DFT results

According to r2SCAN, an In atom (bonded to 4 O; 2.97 Å from the defect) at an O vacancy (charge +2; the missing O was bonded to 2 In and 1 Ga; nearest metals Ga at 2.0 Å, In at 2.5 Å, In at 3.0 Å, In at 3.2 Å and Ga at 3.4 Å) in amorphous In-Ga oxide (In:Ga = 3:1) (remark: not checked against measurements; a learned potential made the glass; includes a lasting rearrangement of the glass; without the cell's charged background, about 0.2 eV higher per unit of positive charge; with the core hole its sign may differ) has an initial-state In 1s binding-energy shift (relative to its element's mean in the defect-free film) of 0.21 eV and an initial-state In 1s binding-energy shift (relative to the same atom without the defect) of 0.02 eV. At the r2SCAN level, an In atom (with a share of the trapped electrons; neighbours O at 2.18, 2.25, 2.25, 2.37 and 2.42 Å; nearest metal Ga at 2.65 Å; 5.7 Å from the defect) at interstitial H (charge -1; as a hydroxyl; nearest metals Ga at 2.3 Å, Ga at 2.4 Å, In at 2.7 Å, In at 2.8 Å and In at 3.0 Å) in a-InGaZnO (In:Ga:Zn = 2:3:1) (remark: not checked against measurements; a learned potential made the glass; metals trap two of the electrons, and in HSE06 such forms are almost never as stable as charge +1; includes a lasting rearrangement of the glass; without the cell's charged background, about 0.2 eV higher per unit of positive charge; with the core hole its sign may differ) shows an initial-state In 1s binding-energy shift (relative to its element's mean in the defect-free film) of 0.38 eV and an initial-state In 1s binding-energy shift (relative to the same atom without the defect) of 0.34 eV. At the r2SCAN level, an In atom (bonded to 5 O; to 6 O without the defect; 2.59 Å from the defect) at an O vacancy (charge 0; the missing O was bonded to 2 In, 1 Ga and 1 Zn; nearest metals Zn at 1.7 Å, Ga at 2.0 Å, In at 2.4 Å, In at 2.6 Å and Ga at 3.2 Å) in a-InGaZnO (In:Ga:Zn = 4:1:1) (remark: not checked against measurements; a learned potential made the glass; with the core hole its sign may differ) shows an initial-state In 1s binding-energy shift (relative to its element's mean in the defect-free film) of 0.17 eV and an initial-state In 1s binding-energy shift (relative to the same atom without the defect) of 0.04 eV. At the r2SCAN level, an In atom (neighbours O at 2.07, 2.09, 2.14 and 2.27 Å; H at 1.98 Å; nearest metal Zn at 3.17 Å; 1.98 Å from the defect) at an O vacancy with one H 2.6 Å away (charge -1; as H on metal; the missing O was bonded to 2 In and 1 Zn; the metals nearest to the vacant site are In at 1.5 Å, In at 1.9 Å, Zn at 3.3 Å, Zn at 3.4 Å and Zn at 3.5 Å) in amorphous InGaZnO4 of low density (5.53 g/cm³) (remark: not checked against measurements; a learned potential made the glass; the structure isn't a minimum in HSE06; metals trap two of the electrons, and in HSE06 such forms are almost never as stable as charge +1; without the cell's charged background, about 0.2 eV higher per unit of positive charge; with the core hole its sign may differ) shows an initial-state In 1s binding-energy shift (relative to its element's mean in the defect-free film) of 0.23 eV and an initial-state In 1s binding-energy shift (relative to the same atom without the defect) of -0.30 eV. At the r2SCAN level, an In atom (bonded to 5 O; 3.84 Å from the defect) at an O vacancy (charge +2; the missing O was bonded to 1 In and 2 Ga; nearest metals In at 2.1 Å, Ga at 2.2 Å, Ga at 2.4 Å, Ga at 3.0 Å and Ga at 3.7 Å) in In-Ga-O in the amorphous phase (In:Ga at. ratio 1:2) (remark: not checked against measurements; a learned potential made the glass; includes a lasting rearrangement of the glass; without the cell's charged background, about 0.2 eV higher per unit of positive charge; with the core hole its sign may differ) shows an initial-state In 1s binding-energy shift (relative to its element's mean in the defect-free film) of 0.44 eV and an initial-state In 1s binding-energy shift (relative to the same atom without the defect) of 0.31 eV. According to r2SCAN, an In atom (bonded to 5 O; 3.34 Å from the defect) at an O vacancy holding two H (charge 0; as two H on metals; the missing O was bonded to 2 In and 1 Ga; nearest metals Ga at 1.7 Å, In at 2.2 Å, In at 2.2 Å, In at 3.6 Å and Ga at 3.7 Å) in amorphous In-Ga oxide (In:Ga = 1:1) (remark: not checked against measurements; a learned potential made the glass; with the core hole its sign may differ) has an initial-state In 1s binding-energy shift (relative to its element's mean in the defect-free film) of -0.08 eV and an initial-state In 1s binding-energy shift (relative to the same atom without the defect) of 0.03 eV. At the r2SCAN level, an In atom (with a share of the trapped electrons; neighbours O at 2.18, 2.19, 2.28, 2.31 and 2.52 Å; nearest metal In at 2.91 Å; 1.89 Å from the defect) at an O vacancy with one H 2.5 Å away (charge -1; as H on metal; the missing O was bonded to 2 In, 1 Ga and 1 Zn; the metals nearest to the vacant site are In at 1.8 Å, In at 1.9 Å, In at 2.7 Å, In at 3.3 Å and Ga at 3.6 Å) in a-InGaZnO (In:Ga:Zn = 5:1:3) (remark: not checked against measurements; a learned potential made the glass; it may ionize in a larger cell; metals trap two of the electrons, and in HSE06 such forms are almost never as stable as charge +1; without the cell's charged background, about 0.2 eV higher per unit of positive charge; with the core hole its sign may differ) shows an initial-state In 1s binding-energy shift (relative to its element's mean in the defect-free film) of 0.28 eV and an initial-state In 1s binding-energy shift (relative to the same atom without the defect) of 0.49 eV. At the r2SCAN level, an In atom (bonded to 5 O; 3.20 Å from the defect) at interstitial H (charge -1; as H on metal; nearest metals In at 1.8 Å, In at 2.0 Å, Zn at 2.4 Å, Zn at 2.7 Å and In at 3.2 Å) in a-InGaZnO (In:Ga:Zn = 2:1:2) (remark: not checked against measurements; a learned potential made the glass; usually not the lowest form at this charge; without the cell's charged background, about 0.2 eV higher per unit of positive charge; with the core hole its sign may differ) shows an initial-state In 1s binding-energy shift (relative to its element's mean in the defect-free film) of 0.10 eV and an initial-state In 1s binding-energy shift (relative to the same atom without the defect) of -0.17 eV. According to r2SCAN, an In atom (bonded to 5 O; 2.58 Å from the defect) at an O vacancy (charge +2; the missing O was bonded to 2 In and 1 Zn; nearest metals In at 2.4 Å, Zn at 2.5 Å, In at 2.6 Å, In at 3.3 Å and In at 3.6 Å) in a-InGaZnO (In:Ga:Zn = 10:1:1) (remark: not checked against measurements; a learned potential made the glass; the structure isn't a minimum in HSE06; includes a lasting rearrangement of the glass; without the cell's charged background, about 0.2 eV higher per unit of positive charge; with the core hole its sign may differ) has an initial-state In 1s binding-energy shift (relative to its element's mean in the defect-free film) of -0.04 eV and an initial-state In 1s binding-energy shift (relative to the same atom without the defect) of -0.13 eV. According to r2SCAN, an In atom (bonded to 6 O; 3.68 Å from the defect) at an O vacancy holding two H (charge 0; as two H on metals; the missing O was bonded to 2 In and 2 Zn; nearest metals Zn at 2.0 Å, In at 2.1 Å, Zn at 2.5 Å, In at 2.7 Å and In at 3.4 Å) in amorphous In-Zn oxide (In:Zn = 1:1) (remark: not checked against measurements; a learned potential made the glass; the structure isn't a minimum in HSE06; with the core hole its sign may differ) has an initial-state In 1s binding-energy shift (relative to its element's mean in the defect-free film) of -0.10 eV and an initial-state In 1s binding-energy shift (relative to the same atom without the defect) of -0.07 eV. At the r2SCAN level, an In atom (bonded to 5 O; 3.11 Å from the defect) at interstitial H (charge -1; as a hydroxyl; nearest metals In at 2.8 Å, In at 2.9 Å, Ga at 2.9 Å, In at 3.0 Å and In at 3.1 Å) in In-Ga-O in the amorphous phase (In:Ga at. ratio 2:1) (remark: not checked against measurements; a learned potential made the glass; metals trap two of the electrons, and in HSE06 such forms are almost never as stable as charge +1; includes a lasting rearrangement of the glass; without the cell's charged background, about 0.2 eV higher per unit of positive charge; with the core hole its sign may differ) shows an initial-state In 1s binding-energy shift (relative to its element's mean in the defect-free film) of -0.04 eV and an initial-state In 1s binding-energy shift (relative to the same atom without the defect) of -0.01 eV. At the r2SCAN level, an In atom (with a share of the trapped electrons; neighbours O at 2.06, 2.14 and 2.16 Å; nearest metal Zn at 2.99 Å; 1.23 Å from the defect) at an O vacancy (charge 0; the missing O was bonded to 3 In and 1 Zn; nearest metals In at 1.2 Å, In at 2.2 Å, In at 2.4 Å, Zn at 2.6 Å and In at 3.6 Å) in amorphous In-Zn oxide (In:Zn = 2:1) (remark: not checked against measurements; a learned potential made the glass; it may ionize in a larger cell; with the core hole its sign may differ) shows an initial-state In 1s binding-energy shift (relative to its element's mean in the defect-free film) of 0.28 eV and an initial-state In 1s binding-energy shift (relative to the same atom without the defect) of 0.84 eV. At the r2SCAN level, an In atom (bonded to 6 O; 3.42 Å from the defect) at interstitial H (charge +1; as a hydroxyl; nearest metals In at 2.6 Å, In at 2.7 Å, In at 3.1 Å, In at 3.3 Å and In at 3.4 Å) in amorphous In2O3 (a-In2O3) (remark: not checked against measurements; a learned potential made the glass; includes a lasting rearrangement of the glass; without the cell's charged background, about 0.2 eV higher per unit of positive charge; with the core hole its sign may differ) shows an initial-state In 1s binding-energy shift (relative to its element's mean in the defect-free film) of -0.25 eV and an initial-state In 1s binding-energy shift (relative to the same atom without the defect) of -0.05 eV. According to r2SCAN, an In atom (bonded to 5 O; 2.82 Å from the defect) at an O vacancy with one H 2.8 Å away (charge -1; as H on metal; the missing O was bonded to 3 In; the metals nearest to the vacant site are In at 1.5 Å, In at 1.9 Å, In at 2.3 Å, In at 2.8 Å and In at 3.4 Å) in In-Zn-O in the amorphous phase (In:Zn at. ratio 5:1) (remark: not checked against measurements; a learned potential made the glass; metals trap two of the electrons, and in HSE06 such forms are almost never as stable as charge +1; without the cell's charged background, about 0.2 eV higher per unit of positive charge; with the core hole its sign may differ) has an initial-state In 1s binding-energy shift (relative to its element's mean in the defect-free film) of -0.01 eV and an initial-state In 1s binding-energy shift (relative to the same atom without the defect) of -0.14 eV. According to r2SCAN, an In atom (bonded to 5 O; 2.55 Å from the defect) at an O vacancy holding one H (charge +1; as H on metal; the missing O was bonded to 1 In and 2 Ga; nearest metals Ga at 1.7 Å, Ga at 2.1 Å, In at 2.5 Å, Ga at 3.0 Å and Zn at 3.6 Å) in a-InGaZnO (In:Ga:Zn = 3:2:1) (remark: not checked against measurements; a learned potential made the glass; without the cell's charged background, about 0.2 eV higher per unit of positive charge; with the core hole its sign may differ) has an initial-state In 1s binding-energy shift (relative to its element's mean in the defect-free film) of 0.20 eV and an initial-state In 1s binding-energy shift (relative to the same atom without the defect) of 0.03 eV. According to r2SCAN, an In atom (bonded to 5 O; 2.79 Å from the defect) at interstitial H (charge -1; as a hydroxyl; nearest metals In at 2.7 Å, In at 2.7 Å, In at 2.7 Å, In at 2.8 Å and Ga at 3.1 Å) in a-InGaZnO (In:Ga:Zn = 3:1:1) (remark: not checked against measurements; a learned potential made the glass; metals trap two of the electrons, and in HSE06 such forms are almost never as stable as charge +1; includes a lasting rearrangement of the glass; without the cell's charged background, about 0.2 eV higher per unit of positive charge; with the core hole its sign may differ) has an initial-state In 1s binding-energy shift (relative to its element's mean in the defect-free film) of 0.24 eV and an initial-state In 1s binding-energy shift (relative to the same atom without the defect) of 0.23 eV. According to r2SCAN, an In atom (bonded to 6 O; 3.93 Å from the defect) at an O vacancy holding two H (charge 0; as two H on metals; the missing O was bonded to 2 In, 1 Ga and 1 Zn; nearest metals Zn at 2.1 Å, In at 2.2 Å, Ga at 2.3 Å, In at 2.4 Å and In at 3.3 Å) in amorphous In-Ga-Zn oxide (In:Ga:Zn = 1:2:1) (remark: not checked against measurements; a learned potential made the glass; with the core hole its sign may differ) has an initial-state In 1s binding-energy shift (relative to its element's mean in the defect-free film) of -0.18 eV and an initial-state In 1s binding-energy shift (relative to the same atom without the defect) of 0.16 eV. At the r2SCAN level, an In atom (bonded to 5 O; 3.75 Å from the defect) at an O vacancy with one H 4.2 Å away (charge -1; as H on metal; the missing O was bonded to 4 Zn; the metals nearest to the vacant site are Zn at 1.5 Å, Zn at 1.7 Å, In at 2.1 Å, Zn at 2.7 Å and Zn at 3.3 Å) in amorphous In-Ga-Zn oxide (In:Ga:Zn = 1:1:4) (remark: not checked against measurements; a learned potential made the glass; it may ionize in a larger cell; metals trap two of the electrons, and in HSE06 such forms are almost never as stable as charge +1; without the cell's charged background, about 0.2 eV higher per unit of positive charge; with the core hole its sign may differ) shows an initial-state In 1s binding-energy shift (relative to its element's mean in the defect-free film) of -0.06 eV and an initial-state In 1s binding-energy shift (relative to the same atom without the defect) of -0.20 eV. At the r2SCAN level, an In atom (bonded to 5 O; to 6 O without the defect; 2.48 Å from the defect) at an O vacancy (charge 0; the missing O was bonded to 1 In and 3 Ga; nearest metals Ga at 1.5 Å, Ga at 2.0 Å, Ga at 2.4 Å, In at 2.5 Å and Ga at 3.2 Å) in a-InGaZnO (In:Ga:Zn = 1:4:1) (remark: not checked against measurements; a learned potential made the glass; with the core hole its sign may differ) shows an initial-state In 1s binding-energy shift (relative to its element's mean in the defect-free film) of 0.24 eV and an initial-state In 1s binding-energy shift (relative to the same atom without the defect) of 0.18 eV. According to r2SCAN, an In atom (bonded to 6 O; 3.61 Å from the defect) at an O vacancy holding one H (charge -1; as H on metal; the missing O was bonded to 4 Zn; nearest metals Zn at 1.7 Å, Zn at 1.7 Å, Zn at 1.9 Å, Zn at 2.3 Å and Zn at 3.2 Å) in In-Zn-O in the amorphous phase (In:Zn at. ratio 1:2) (remark: not checked against measurements; a learned potential made the glass; it may ionize in a larger cell; metals trap two of the electrons, and in HSE06 such forms are almost never as stable as charge +1; without the cell's charged background, about 0.2 eV higher per unit of positive charge; with the core hole its sign may differ) has an initial-state In 1s binding-energy shift (relative to its element's mean in the defect-free film) of 0.00 eV and an initial-state In 1s binding-energy shift (relative to the same atom without the defect) of 0.18 eV. According to r2SCAN, an In atom (bonded to 5 O; to 6 O without the defect; 3.99 Å from the defect) at an O vacancy holding one H (charge +1; as H on metal; the missing O was bonded to 4 Zn; nearest metals Zn at 1.9 Å, Zn at 1.9 Å, Zn at 2.1 Å, Zn at 2.6 Å and Zn at 3.2 Å) in amorphous In-Zn oxide (In:Zn = 1:5) (remark: not checked against measurements; a learned potential made the glass; without the cell's charged background, about 0.2 eV higher per unit of positive charge; with the core hole its sign may differ) has an initial-state In 1s binding-energy shift (relative to its element's mean in the defect-free film) of 0.31 eV and an initial-state In 1s binding-energy shift (relative to the same atom without the defect) of 0.08 eV. At the r2SCAN level, an In atom (bonded to 5 O; to 4 O without the defect; 3.05 Å from the defect) at an O vacancy (charge +2; the missing O was bonded to 1 In and 2 Ga; nearest metals Ga at 2.4 Å, Ga at 2.6 Å, In at 2.6 Å, In at 3.0 Å and Ga at 3.1 Å) in amorphous In-Ga oxide (In:Ga = 1:5) (remark: not checked against measurements; a learned potential made the glass; includes a lasting rearrangement of the glass; without the cell's charged background, about 0.2 eV higher per unit of positive charge; with the core hole its sign may differ) shows an initial-state In 1s binding-energy shift (relative to its element's mean in the defect-free film) of -0.16 eV and an initial-state In 1s binding-energy shift (relative to the same atom without the defect) of -0.50 eV. According to r2SCAN, an In atom (with a share of the trapped electrons; neighbours O at 2.14, 2.21 and 2.25 Å; nearest metal Zn at 2.72 Å; 1.44 Å from the defect) at an O vacancy with one H 2.1 Å away (charge -1; as H on metal; the missing O was bonded to 2 In and 2 Zn; the metals nearest to the vacant site are In at 1.4 Å, Zn at 2.2 Å, Zn at 2.6 Å, Zn at 2.7 Å and In at 2.7 Å) in amorphous In-Ga-Zn oxide (In:Ga:Zn = 5:1:6) (remark: not checked against measurements; a learned potential made the glass; the structure isn't a minimum in HSE06; it may ionize in a larger cell; metals trap two of the electrons, and in HSE06 such forms are almost never as stable as charge +1; without the cell's charged background, about 0.2 eV higher per unit of positive charge; with the core hole its sign may differ) has an initial-state In 1s binding-energy shift (relative to its element's mean in the defect-free film) of 0.37 eV and an initial-state In 1s binding-energy shift (relative to the same atom without the defect) of 0.08 eV. According to r2SCAN, an In atom (bonded to 7 O; to 6 O without the defect; 3.71 Å from the defect) at an O vacancy holding one H (charge -1; as H on metal; the missing O was bonded to 1 Ga and 3 Zn; nearest metals Ga at 1.8 Å, Zn at 1.9 Å, Zn at 2.5 Å, Zn at 2.9 Å and Zn at 3.3 Å) in a-InGaZnO (In:Ga:Zn = 2:1:3) (remark: not checked against measurements; a learned potential made the glass; it may ionize in a larger cell; metals trap two of the electrons, and in HSE06 such forms are almost never as stable as charge +1; without the cell's charged background, about 0.2 eV higher per unit of positive charge; with the core hole its sign may differ) has an initial-state In 1s binding-energy shift (relative to its element's mean in the defect-free film) of 0.09 eV and an initial-state In 1s binding-energy shift (relative to the same atom without the defect) of -0.10 eV. According to r2SCAN, an In atom (neighbours O at 2.09, 2.12, 2.17 and 2.25 Å; H at 1.79 Å; nearest metal Ga at 2.90 Å; 1.79 Å from the defect) at an O vacancy holding one H (charge -1; as H on metal; the missing O was bonded to 1 In, 2 Ga and 1 Zn; nearest metals Ga at 1.6 Å, Ga at 1.6 Å, Zn at 2.1 Å, In at 2.1 Å and In at 3.7 Å) in a-InGaZnO (In:Ga:Zn = 2:1:1) (remark: not checked against measurements; a learned potential made the glass; it may ionize in a larger cell; metals trap two of the electrons, and in HSE06 such forms are almost never as stable as charge +1; without the cell's charged background, about 0.2 eV higher per unit of positive charge; with the core hole its sign may differ) has an initial-state In 1s binding-energy shift (relative to its element's mean in the defect-free film) of 0.21 eV and an initial-state In 1s binding-energy shift (relative to the same atom without the defect) of -0.04 eV.